Simulation summary

We ran SevenNet-0 (machine-learned potential) on Sn6Te5Se (C2/m) and found that its energy of formation is -0.3 eV per atom.
We ran HSE06 on Ca3In3Si2TaO14 (P321) and found that its energy of formation is -2.6 eV per atom.
As measured, HfSi (Pnma) has a formation enthalpy of -0.737 eV/atom (298 K, listed as formation energy). We ran rSCAN on HfSi (hafnium monosilicide) (Fm-3m) (remark: doubtful: it includes the strain energy of another functional's geometry) and found that its energy of formation is -0.6 eV per atom.
We ran SOGGA11 on CsCu2P (I4_1/amd) (remark: doubtful: it includes the strain energy of another functional's geometry) and found that its energy of formation is 0.0 eV per atom.
We ran PBEsol on La4Au3Zn (Pmm2) and found that its energy of formation is -0.6 eV per atom.
We ran PET-OMat-S (machine-learned potential) on Ag2Cu2Zn (R-3m) and found that its energy of formation is 0.0 eV per atom.
We ran rev-vdW-DF2 on AlSH (P1) and found that its energy of formation is -0.7 eV per atom.
When TaMo3Se7Te (P3m1) is calculated with optB88-vdW (remark: doubtful: it includes the strain energy of another functional's geometry), the energy of formation is -0.6 eV per atom.
We ran MS0 on WVSiGe3 (C2) (remark: doubtful: it includes the strain energy of another functional's geometry) and found that its energy of formation is 0.0 eV per atom.
When FeTi2Si2 (C2/m) is calculated with mBEEF, the energy of formation is -0.6 eV per atom.
We ran MACE-MPA-0 (machine-learned potential) on Ti2CoPt2CuAl2 (P-4m2) (remark: not the ground state) and found that its energy of formation is -0.7 eV per atom.
When K3Ba6Bi2SbO3 (C2/m) is calculated with LAK (remark: doubtful: it includes the strain energy of another functional's geometry), the energy of formation is -1.6 eV per atom.
When AuSbTe (C2/c) is calculated with PBEsol (remark: doubtful: it relaxed to a cell whose proportions differ from the given one's by over 8%), the energy of formation is -0.1 eV per atom.
When BaTiSe3 (barium titanium selenide) (I4/mcm) is calculated with PET-MAD-S 1.6 (machine-learned potential), the energy of formation is -1.7 eV per atom.
When Pb3Sn2CdTe6 (C2/m) is calculated with HSE06, the energy of formation is -0.4 eV per atom.
When TaCr8 (I4/mmm) is calculated with LDA (remark: doubtful: it includes the strain energy of another functional's geometry), the energy of formation is 0.1 eV per atom.
When Fe2Co7Ni3 (Cm) is calculated with SevenNet-0 (machine-learned potential), the energy of formation is 0.0 eV per atom.
When Mn2Ag2AsS6 (C2/c) is calculated with WC (remark: doubtful: it includes the strain energy of another functional's geometry), the energy of formation is -0.4 eV per atom.
We ran PBEsol on HfNb2WC3 (R3m) and found that its energy of formation is -0.6 eV per atom.
We ran r2SCAN on Fe2Co3PdNi2 (Cmmm) and found that its energy of formation is -0.1 eV per atom.
When CsKGa2Pb2 (P4mm) is calculated with PBEsol, the energy of formation is -0.1 eV per atom.
We ran LDA on Ca2Au6In (Fm-3m) (remark: doubtful: it includes the strain energy of another functional's geometry) and found that its energy of formation is -0.4 eV per atom.
When Sc4H11F (Cm) is calculated with r2SCAN-L (remark: doubtful: it includes the strain energy of another functional's geometry), the energy of formation is -0.8 eV per atom.
We ran r2SCAN on YCuSTe (P2_1/c) and found that its energy of formation is -1.4 eV per atom.
We ran WC on PtNiSi (P4/nmm) (remark: doubtful: it includes the strain energy of another functional's geometry) and found that its energy of formation is -0.7 eV per atom.
When MgAl2P2 (P63/mmc) is calculated with MS1, the energy of formation is -0.6 eV per atom.
We ran SevenNet-l3i5 (machine-learned potential) on CoNiAg2 (P-6m2) and found that its energy of formation is 0.4 eV per atom.
When Hf2W (C2/m) is calculated with rMS-RPBEl (remark: doubtful: it includes the strain energy of another functional's geometry), the energy of formation is 0.1 eV per atom.
We ran PET-OMAD-S (machine-learned potential) on In2BAl5N8 (Cm) and found that its energy of formation is -0.9 eV per atom.
We ran MS0 on ZrS (P-62m) and found that its energy of formation is -1.5 eV per atom.
When CuSnAgIn (Pmm2) is calculated with LDA (remark: doubtful: it includes the strain energy of another functional's geometry), the energy of formation is 0.1 eV per atom.
When Sc4PtCo2Ga (R-3m) is calculated with HSE06, the energy of formation is -0.9 eV per atom.